First-principles data

Within rev-vdW-DF2//r2SCAN+rVV10, CF<sub>2</sub> adsorbed at the bare (010) face of β-Ga<sub>2</sub>O<sub>3</sub> (0.73 intact molecules per nm²) (remark: not checked against measurements; the surface is metastable, as it has a lower form; at best metastable, as a reacted form is lower in r2SCAN+rVV10; a bond of the surface opens) is found to have an adsorption energy, defined as E(adsorbate/surface) − E(surface) − E(free adsorbate) of -2.58 eV.
Within optB88-vdW//rev-vdW-DF2, atomic Si adsorbed on Si-terminated TiSi(210) (axes b < c < a) (remark: the same calculation in rev-vdW-DF2 missed its lab check) is found to have a formation energy with SiH<sub>4</sub>(g) and H<sub>2</sub>(g) as reference states of 0.14 eV.
An In atom (neighbours O at 2.10, 2.11, 2.12, 2.14 and 2.23 Å; nearest metal Ga at 2.94 Å; 2.54 Å from the defect) at an O vacancy (charge +1; the missing O was bonded to 2 In, 1 Ga and 1 Zn; nearest metals Ga at 1.7 Å, Zn at 2.0 Å, In at 2.5 Å, In at 2.9 Å and Ga at 3.2 Å) in InGaZnO<sub>4</sub> (amorphous, low density, 5.53 g/cm³) was studied in r²SCAN (remark: not checked against measurements; a learned potential made the glass; this method's Ga and In couplings were 30 to 70% too small in two measured radicals; the isotropic part lacks core polarization; this form is never the stable one in HSE06), where its isotropic part of the ¹¹⁵In hyperfine tensor equals 104 MHz, its ¹¹⁵In HFCC (smallest-magnitude principal component) equals 95.0 MHz, its ¹¹⁵In HFCC (intermediate-magnitude principal component) equals 96.0 MHz and its largest-magnitude principal value of the ¹¹⁵In hyperfine tensor equals 120 MHz.
F occupying the oxygen site in amorphous 5:1:6 In-Ga-Zn oxide (charge -1, as a fluoride ion, with two electrons trapped near it, with F bonded to Ga at 1.99 Å, Zn at 2.10 Å) was studied in r²SCAN (remark: a learned potential made the glass; in a larger cell the conduction band may take its electrons), where its harmonic frequency of the defect's highest localized mode with the host clamped equals 372 cm⁻¹ and its atoms-in-molecules (AIM) charge on that fluorine atom equals -0.81 e.
interstitial H near the interface of pseudomorphic Si0.75Ge0.25 on Si(001) (4.1 Å into the Si0.75Ge0.25 from interface 1, bonded to 1 Ge + 1 Si at charge +1, bonded to 1 Si at charge -1) was studied in HSE (remark: one site in one model; this method missed its lab check), where its effective correlation energy U_eff at charge state 0 equals -0.42 eV.
The reaction [C4H9S]* + Hf(OiPr)4 → OiPr* + [C4H9S]Hf(OiPr)3* (Hf(OiPr)4 = tetraisopropoxohafnium) at a full inhibitor layer of butanethiol (bound by BuSH → C4H9S* + ½ H2; 6.1 per nm²) on bare Cu(111) (1.48 nm² cell) was studied in r2SCAN+rVV10 (remark: a surface atom is drawn up, over an unknown barrier; an inhibitor lifts off the surface, over an unknown barrier; an unconfirmed saddle), where its net Bader charge of the reacting Cu atom at the TS equals 0.50 e, its net Bader charge of the reacting S atom at the TS equals -0.53 e, its net Bader charge of the reacting Hf atom at the TS equals 2.52 e and its net Bader charge of the reacting O atom at the TS equals -1.17 e.
Within optB88-vdW//r2SCAN+rVV10, the reaction [C4H10O3P]H* + HfI4 → [C4H10O3P]HfI3* + HI at a full inhibitor layer of butylphosphonic acid (bound by BuPO3H2 → PC4H10O3* + ½ H2; 5.7 per nm²) on bare Ru(0001) (1.57 nm² cell) (remark: not checked against measurements; from a constrained structure, not a true saddle; the reference layer relaxed to a lower form) is found to have an apparent barrier (transition state vs. separated reactants) of 3.42 eV and an energy barrier with respect to the adsorbed state of 4.14 eV.
Within transition-state theory on HSE06-D3(BJ)//r2SCAN+rVV10 with a ωB97M-V cluster correction, the etch step (*O)3Si(OH) + HF(g) → (*O)2SiF(OH) + *OH (HF breaking the Si-O back bond) on amorphous SiO2 with 2.1 OSiMe3 and 2.1 OH per nm² (at the Si that starts bonded to O at 1.60, O at 1.61, O at 1.62 and O at 1.65 Å, whose 1.60 Å bond breaks, 1.45 nm² cell) (remark: r2SCAN+rVV10 missed its lab check on barriers; one patch of a glass that a learned potential made; one site of one small amorphous model) is found to have a log10 of the forward rate per vacant site (s⁻¹) from the gas at a reactant partial pressure of 1 Torr and 25 °C of -16.3, a log10 of the forward rate per vacant site (s⁻¹) from the gas at a reactant partial pressure of 1 Torr and 250 °C of -8.5, a log10 of the forward rate per vacant site (s⁻¹) from the gas at a reactant partial pressure of 1 Torr and 600 °C of -4.3, a log10 k (k in s⁻¹, reaction from the adsorbed state, 25 °C) of -12.2, a log10 k (k in s⁻¹, reaction from the adsorbed state, 250 °C) of -1.7 and a log10 k (k in s⁻¹, reaction from the adsorbed state, 600 °C) of 3.8.